Calculated properties

Sr₂CoH₅ [No. 107]; r2SCAN shifted to the HSE06 gap; refractive index at 589 nm (across c) 1.80; refractive index at 589 nm (along c) 2.24
YBi₃V₄O₁₆ [No. 21]; r2SCAN shifted to the HSE06 gap; refractive index at 589 nm (along a) 2.48; refractive index at 589 nm (along b) 2.22; refractive index at 589 nm (along c) 2.23
Rb3SmDy2Se6 [C2/m]; r2SCAN+rVV10 shifted to the HSE06 gap; refractive index at 589 nm (perpendicular to the ab plane) 2.31; refractive index at 589 nm (along b) 2.47; refractive index at 589 nm (along a) 2.47
NaMoF₄ [No. 14]; r2SCAN+U shifted to the HSE06 gap; refractive index at 589 nm (at 7° from c) 1.54; refractive index at 589 nm (nearly perpendicular to the bc plane) 1.55; refractive index at 589 nm (along b) 1.56
CdRhPuO6 [P-31c]; r2SCAN shifted to the HSE06 gap; refractive index at 589 nm (across c) 3.23; refractive index at 589 nm (along c) 2.72
Pb(SeH)I [No. 186]; r2SCAN+rVV10 shifted to the HSE06 gap; refractive index at 589 nm (across c) 2.73; refractive index at 589 nm (along c) 2.48
Ba2LaMoO6 [C2/m]; r2SCAN+U shifted to the HSE06 gap; refractive index at 589 nm (at 27° from a) 2.24; refractive index at 589 nm (at 20° from b) 2.26; refractive index at 589 nm (at 54° from c) 2.32
MgHgTe2 [P3m1]; r2SCAN+rVV10 shifted to the HSE06 gap; refractive index at 589 nm (across c) 3.04; refractive index at 589 nm (along c) 3.00
Rb₂Cd₂Te₂S [No. 12]; r2SCAN+rVV10 shifted to the HSE06 gap; refractive index at 589 nm (at 4° from c) 2.46; refractive index at 589 nm (nearly perpendicular to the bc plane) 2.52; refractive index at 589 nm (along b) 2.64
Li₂Fe₄O₃F₈ [No. 2]; r2SCAN+U shifted to the HSE06 gap; refractive index at 589 nm (at 17° from c) 1.69; refractive index at 589 nm (nearly perpendicular to the bc plane) 1.78; refractive index at 589 nm (at 3° from b) 1.87
C₁₅H₈N₂OS [No. 4]; r2SCAN+rVV10 shifted to the HSE06 gap; refractive index at 589 nm (along b) 1.72; refractive index at 589 nm (nearly perpendicular to the bc plane) 2.14; refractive index at 589 nm (at 6° from c) 2.37
KScCrBr6 [C2/c]; r2SCAN+U+rVV10 shifted to the HSE06 gap; refractive index at 589 nm (at 34° from c) 1.80; refractive index at 589 nm (at 37° from a) 1.86; refractive index at 589 nm (along b) 1.88